A neutral O vacancy (next to 4 Mg and 2 Zn) in Mg5ZnO6 [C2/m, #12] (24-atom cell) was studied in r²SCAN, where its average outward movement of the atoms coordinating the defect site equals -0.035 angstrom and its greatest distance moved by any host atom equals 0.373 angstrom. A neutral S vacancy (site 2 of 4) in W3MoS8 [Imm2, #44] (24-atom cell) was studied in PBE+D3(BJ), where its average outward movement of the atoms coordinating the defect site equals -0.043 angstrom and its greatest distance moved by any host atom equals 0.052 angstrom. A neutral Fe vacancy (next to 4 Fe, 4 Pt and 4 Ta) in ScTaFe3Pt3 [P-4m2, #115] (under -1% of biaxial strain in the (001) plane, 32-atom cell) was studied in GGA-PBE, where its average outward movement of the atoms coordinating the defect site equals -0.005 angstrom and its greatest distance moved by any host atom equals 0.031 angstrom. Within GGA-PBEsol, a neutral As-on-Al antisite defect (site 1 of 2) in GaAlAs2 [Cm, #8] (under -0.8% of biaxial strain in the (100) plane ({0001} on the underlying hexagonal axes), 32-atom cell) is found to have an average outward movement of the atoms coordinating the defect site of 0.110 angstrom and a greatest distance moved by any host atom of 0.132 angstrom. Within GGA-PBEsol, a neutral C vacancy (site 1 of 5) in HfTa2Nb2C5 [Cm] (30-atom cell) is found to have an average outward movement of the atoms coordinating the defect site of 0.087 angstrom and a greatest distance moved by any host atom of 0.114 angstrom. Within r²SCAN, a neutral Zn vacancy (site 1 of 4) in MgZnO2 [Cm, #8] (32-atom cell) is found to have an average outward movement of the atoms coordinating the defect site of 0.213 angstrom and a greatest distance moved by any host atom of 0.244 angstrom. Within GGA-PBEsol, a neutral Ni vacancy in Fe3Ni [Fm-3m, #225] (32-atom cell) is found to have an average outward movement of the atoms coordinating the defect site of -0.104 angstrom and a greatest distance moved by any host atom of 0.104 angstrom. Within GGA-PBEsol, a neutral P vacancy (next to 1 Al and 3 In) in CuPt-ordered InAlP2 [R3m] (28-atom cell) is found to have an average outward movement of the atoms coordinating the defect site of -0.233 angstrom and a greatest distance moved by any host atom of 0.450 angstrom. A neutral N vacancy (site 3 of 3) in Zr6CN5 [P-3m1] (36-atom cell) was studied in r²SCAN, where its average outward movement of the atoms coordinating the defect site equals 0.054 angstrom and its greatest distance moved by any host atom equals 0.061 angstrom. A neutral Cd vacancy in CdHg3Te4 [P-43m, #215] (32-atom cell) was studied in r²SCAN, where its average outward movement of the atoms coordinating the defect site equals -0.262 angstrom and its greatest distance moved by any host atom equals 0.262 angstrom. Within r²SCAN, a neutral Sr vacancy in SrCaSi [Pnma] (24-atom cell) is found to have an average outward movement of the atoms coordinating the defect site of -0.039 angstrom and a greatest distance moved by any host atom of 0.326 angstrom. Within PBE+D3(BJ), a neutral S vacancy in HfSSe [P3m1, #156] (27-atom cell) is found to have an average outward movement of the atoms coordinating the defect site of 0.315 angstrom and a greatest distance moved by any host atom of 0.316 angstrom. Within GGA-PBE, a neutral Al vacancy in In2GaAlN4 [Cm, #8] (32-atom cell) is found to have an average outward movement of the atoms coordinating the defect site of 0.356 angstrom and a greatest distance moved by any host atom of 0.472 angstrom. A neutral O vacancy (4-fold site) in InAl3O6 [R3, #146] (40-atom cell) was studied in GGA-PBE, where its average outward movement of the atoms coordinating the defect site equals -0.050 angstrom and its greatest distance moved by any host atom equals 0.540 angstrom. A neutral Al vacancy in SbNi2AlO6 [R3] (40-atom cell) was studied in GGA-PBE, where its average outward movement of the atoms coordinating the defect site equals 0.154 angstrom and its greatest distance moved by any host atom equals 0.213 angstrom. Within GGA-PBE, a neutral Zr-on-Al antisite defect in Zr4Al3 [Cmmm, #65] (28-atom cell) is found to have an average outward movement of the atoms coordinating the defect site of 0.036 angstrom and a greatest distance moved by any host atom of 0.059 angstrom. Within GGA-PBE, a neutral Sn vacancy in Si4Ge3Sn [P3m1] (32-atom cell) is found to have an average outward movement of the atoms coordinating the defect site of -0.464 angstrom and a greatest distance moved by any host atom of 0.612 angstrom. Within PBE+D3(BJ), a neutral Ta vacancy in TaWSe4 [P-6m2, #187] (24-atom cell) is found to have an average outward movement of the atoms coordinating the defect site of -0.006 angstrom and a greatest distance moved by any host atom of 0.093 angstrom. A neutral W vacancy (site 2 of 3) in WMoSi4 [P2, #3] (36-atom cell) was studied in GGA-PBE, where its average outward movement of the atoms coordinating the defect site equals -0.079 angstrom and its greatest distance moved by any host atom equals 0.127 angstrom. A neutral O vacancy in cubic BZO [Pm-3m, #221] (35-atom cell) was studied in GGA-PBE, where its average outward movement of the atoms coordinating the defect site equals 0.030 angstrom and its greatest distance moved by any host atom equals 0.071 angstrom. A neutral Se-on-Te antisite defect in Cd4S2SeTe [Pm, #6] (32-atom cell) was studied in r²SCAN, where its average outward movement of the atoms coordinating the defect site equals -0.135 angstrom and its greatest distance moved by any host atom equals 0.138 angstrom. A neutral C vacancy in Si3C [Imm2, #44] (40-atom cell) was studied in r²SCAN, where its average outward movement of the atoms coordinating the defect site equals -0.182 angstrom and its greatest distance moved by any host atom equals 1.242 angstrom. Within GGA-PBE, a neutral Si vacancy in ZrMoSi [Fmmm, #69] (24-atom cell) is found to have an average outward movement of the atoms coordinating the defect site of -0.028 angstrom and a greatest distance moved by any host atom of 0.122 angstrom. Within r²SCAN, a neutral Sn vacancy in SnSi3Ge4 [P-43m, #215] (32-atom cell) is found to have an average outward movement of the atoms coordinating the defect site of -0.261 angstrom and a greatest distance moved by any host atom of 0.261 angstrom. A neutral vanadium vacancy in MnVC2 [P-6m2, #187] (36-atom cell) was studied in GGA-PBEsol, where its average outward movement of the atoms coordinating the defect site equals 0.054 angstrom and its greatest distance moved by any host atom equals 0.056 angstrom. Within r²SCAN, a neutral Sb vacancy (site 3 of 6) in In2Al2AsSb3 [Pm] (32-atom cell) is found to have an average outward movement of the atoms coordinating the defect site of -0.206 angstrom and a greatest distance moved by any host atom of 1.097 angstrom. Within r2SCAN+D3(BJ), a neutral Se-on-Mo antisite in WMoSe4 [Pmmn] (24-atom cell) is found to have an average outward movement of the atoms coordinating the defect site of 0.098 angstrom and a greatest distance moved by any host atom of 0.162 angstrom. Within GGA-PBE, a neutral Mg-on-W antisite defect in BaSrMgWO6 [F-43m, #216] (40-atom cell) is found to have an average outward movement of the atoms coordinating the defect site of 0.086 angstrom and a greatest distance moved by any host atom of 0.087 angstrom. A neutral As-on-Ta antisite defect in TaAsO5 [Pnma, #62] (28-atom cell) was studied in GGA-PBE, where its average outward movement of the atoms coordinating the defect site equals -0.092 angstrom and its greatest distance moved by any host atom equals 0.354 angstrom. A neutral Hf vacancy (site 1 of 3) in Hf3ZrO8 [P1, #1] (36-atom cell) was studied in GGA-PBEsol, where its average outward movement of the atoms coordinating the defect site equals 0.202 angstrom and its greatest distance moved by any host atom equals 0.643 angstrom. Within GGA-PBE, a neutral In-on-Sc antisite defect (site 3 of 3) in Sc6InN7 [Immm, #71] (28-atom cell) is found to have an average outward movement of the atoms coordinating the defect site of 0.059 angstrom and a greatest distance moved by any host atom of 0.082 angstrom. A neutral N vacancy (site 2 of 3) in Sc3InN4 [Pmmm] (32-atom cell) was studied in DFT-LDA, where its average outward movement of the atoms coordinating the defect site equals 0.026 angstrom and its greatest distance moved by any host atom equals 0.141 angstrom.